First-principles data

1. CsSn2Cl5 in I4/mcm: HSE06, on the structure from r²SCAN+rVV10 high-frequency dielectric constant (HSE06) 3.70
2. Mg₃CoC₃N₃ in P6₃/m, No. 176: HSE06 hybrid DFT calculated Eg (direct) 1.25 eV
3. SeOCl₂ in Pnma, No. 62: r²SCAN+D4 total magnetic moment per atom 0.00 μ_B/atom
4. CdNa₇BC₅₇ in P1, No. 1: r2SCAN meta-GGA theoretical density 2.21 g/cm^3, formation energy ΔEcp relative to the most competing phases 36 meV atom⁻¹, cohesive energy of the solid 6.78 eV atom⁻¹, total density of states (TDOS) at EF 0.22 per eV per atom
5. NbInF₆ in R3̄, No. 148: r²SCAN+rVV10 pressure coefficient of the mean refractive index 36.57 10⁻³ per GPa, maximum stress-optic coefficient 31.82 per TPa, largest longitudinal-mode acousto-optic figure of merit 52.96 10⁻¹⁵ s³/kg, maximum Brillouin figure of merit n⁷p²/(ρv) 529 10⁻⁹ m² s/kg
6. In₂SeS in R3m, No. 160: optB86b-vdW volume 28.1 Å³/atom
7. rucklidgeite (Bi₂PbTe₄) in R3̄m, No. 166, element: Te: r²SCAN, initial state alone average Te 3d5/2 binding energy in the initial-state approximation 571.68 eV, site-to-site spread (max − min) of Te 3d5/2 binding energies in the initial-state approximation 0.27 eV
8. CdHgPtCs₂ in Immm, No. 71: r2SCAN meta-GGA theoretical density 7.48 g/cm^3, cohesive energy of the solid 1.95 eV atom⁻¹, total density of states (TDOS) at EF 0.39 per eV per atom
9. hexagonal In₂ZnS₄ in P6₃mc, No. 186: r²SCAN+rVV10 E_f -0.76 eV atom⁻¹
10. MgBaH₄ in Cmcm, No. 63: r2SCAN meta-GGA ε∞ (r2SCAN) 4.18
11. Ti4In2CN in P-3m1: phonons alone in r²SCAN, at 300 K electron MFP at 300 K from r²SCAN 10.9 nm
12. Bi₂Hg₂NaK in P4̄m2, No. 115: r2SCAN meta-GGA theoretical density 7.78 g/cm^3, cohesive energy of the solid 1.50 eV atom⁻¹, total density of states (TDOS) at EF 0.139 per eV per atom
13. In₃Rh in P4₂/mnm, No. 136: r2SCAN meta-GGA E_f -0.39 eV atom⁻¹
14. XeO₂F₂ in Cmcm, No. 63: HSE06 hybrid DFT calculated Eg (direct) 4.34 eV
15. HfO(ClO2)2 in C2, no spin: r2SCAN meta-GGA volume 17.0 Å³/atom
16. SbOF in Pnma: r2SCAN meta-GGA total magnetic moment per atom 0.00 μ_B/atom